Simulation summary

1. MoRe7Al4 (Cm): r²SCAN net magnetic moment μ 0.0 μB per atom
2. In2SiO5 (No. 15): r²SCAN net magnetic moment μ 0.0 μB per atom